Task: estimate the PET-OMAD-S+D3(BJ) (machine-learned potential) result for an ultrathin sheet of β-InSe (1-layer-thick film).
Answer: cleaving energy 0.49 J/m²

Task: estimate the DFT (PBE) result for the neutral Te self-interstitial (Te_i) in AuAgTe4 (No. 13) (24 atoms per supercell, pure elements as reference).
Answer: ΔEf 1.39 eV